Calculated properties

r2SCAN+rVV10 with HSE06 band edges predicts that the orthorhombic PdSe2 (001)/trigonal CaMg2Bi2 (0001) heterojunction has a valence offset (film less substrate) of -1.06 eV.
r2SCAN+rVV10 with HSE06 band edges gives the cubic CdS (110)/orthorhombic Sr3SiO (100) heterojunction a valence offset (film less substrate) of -1.73 eV and a conduction offset (film less substrate) of -0.306 eV.
r2SCAN+rVV10 with HSE06 band edges gives the tetragonal MgTa2O6 (101)/trigonal SiO2 (10-10) heterojunction a valence offset (film less substrate) of 1.12 eV and a conduction offset (film less substrate) of -2.30 eV.
r2SCAN+rVV10 with HSE06 band edges gives the rhombohedral RbSmSe2 (10-14)/hexagonal BeO (11-20) heterojunction (remark: 4f levels left out) a valence offset (film less substrate) of 3.39 eV and a conduction offset (film less substrate) of -3.69 eV.
r2SCAN+rVV10 with HSE06 band edges gives the cubic LuN (100)/monoclinic Lu2Si2O7 (110) heterojunction a valence offset (film less substrate) of 3.79 eV and a conduction offset (film less substrate) of -1.87 eV.
r2SCAN+rVV10 with HSE06 band edges gives the trigonal MgI2 (01-11)/tetragonal AlGaAs2 (100) [zincblende (110)] heterojunction a valence offset (film less substrate) of -1.53 eV and a conduction offset (film less substrate) of 0.860 eV.
Experimentally, the interface of Si with LaAlO3 (amorphous) has a valence band offset of 3.2 eV (Si's edge is the higher) and a conduction band offset of 1.8 eV (LaAlO3's edge is the higher, film). r2SCAN+rVV10 with HSE06 band edges gives the cubic Si (110)/rhombohedral LaAlO3 (10-14) heterojunction a valence offset (film less substrate) of 4.47 eV and a conduction offset (film less substrate) of 0.340 eV.
r2SCAN+rVV10 with HSE06 band edges predicts that the cubic La2Sn2O7 (100)/tetragonal BaWO4 (001) heterojunction has a valence offset (film less substrate) of -0.683 eV and a conduction offset (film less substrate) of -2.46 eV.
r2SCAN+rVV10 with HSE06 band edges gives the tetragonal CdZnTe2 (100) [zincblende (110)]/tetragonal Zr3GeO8 (101) heterojunction a valence offset (film less substrate) of 3.13 eV and a conduction offset (film less substrate) of -1.05 eV.
r2SCAN+rVV10 with HSE06 band edges predicts that the cubic Ag2O (110)/tetragonal BaTiO3 (110) heterojunction has a valence offset (film less substrate) of 1.49 eV and a conduction offset (film less substrate) of -0.764 eV.
r2SCAN+rVV10 with HSE06 band edges gives I-42d MgGeAs2(100) on R-3m CuAlO2(01-12) a valence offset (film less substrate) of 1.39 eV and a conduction offset (film less substrate) of -0.593 eV.
r2SCAN+rVV10 with HSE06 band edges gives Pnma SnS(100) on P-3m1 ThCu2P2(0001) a valence offset (film less substrate) of -0.536 eV and a conduction offset (film less substrate) of 0.344 eV.